Simulation summary

## BaRuCoO5 in #15, (110) surface plane, 10.4 Å thick film
DFT (PBEsol) results
remark: doubtful
specific surface energy: 0.68 J/m^2

## Ti5Ga3 in #140, (101) surface plane, 8.9 Å thick film
DFT (r2SCAN) results
specific surface energy: 1.91 J/m^2

## Ti3Mo2Pt in #123, (110) surface plane, 6.7 Å thick film
DFT (LDA) results
remark: doubtful: it includes the strain energy of another functional's geometry
specific surface energy: 2.66 J/m^2

## LaYIrGa in #38, (010) surface plane, 6.2 Å thick film
HISS results
remark: doubtful: it includes the strain energy of another functional's geometry
specific surface energy: 1.03 J/m^2

## Au3Cu2 in Immm, (001) surface, 22.5 Å film
TM results
remark: doubtful: it includes the strain energy of another functional's geometry
specific surface energy: 1.50 J/m^2
lab value: Cu0.4Au0.6 (alloy): mean surface energy = 0.91 J/m² (1123 K)

## Rh5Pt3 in #123, (110) surface plane, 3.8 Å thick film
DFT (PBEsol) results
specific surface energy: 2.59 J/m^2

## Ni2AuSn2Sb2 in #166, (10-11) surface plane, 7.3 Å thick film
DFT (r2SCAN) results
specific surface energy: 0.55 J/m^2

## Pb5S3Te2 in #166, (010) surface plane, 8.7 Å thick film
DFT (r2SCAN) results
specific surface energy: 0.25 J/m^2

## Mo2Zn in #164, (10-10) surface plane, 19.1 Å thick film
DFT (r2SCAN) results
specific surface energy: 3.16 J/m^2

## CrTi2Te4 in #12, (110) surface plane, 10.8 Å thick film
DFT (LDA) results
remark: doubtful: it includes the strain energy of another functional's geometry
specific surface energy: 0.85 J/m^2

## HfZr2TiN2 in Amm2, (010) surface, 11.4 Å film
DFT (r2SCAN) results
remark: doubtful: it includes the strain energy of another functional's geometry
specific surface energy: 2.39 J/m^2

## Ba2CoN2 in #12, (010) surface plane, 11.2 Å thick film
hybrid DFT (HSE06) results
remark: doubtful: it includes the strain energy of another functional's geometry
specific surface energy: 0.36 J/m^2